Computed values

| crystal | symmetry | theory | remark | lowest optical-branch frequency at the BZ center (negative for an imaginary mode) [1/cm] |
|---|---|---|---|---|
| CrGa2Te4 | P-3m1 | r2SCAN+rVV10 | doubtful | 23.22 |